* In2(BF4)F (Cm): r2SCAN+rVV10 elastic constant (C11) 93.7 GPa, elastic constant (C12) 12.3 GPa, elastic constant (C13) 0.1 GPa, elastic constant (C22) 41.2 GPa, elastic constant (C23) 24.7 GPa, elastic constant (C33) 57.9 GPa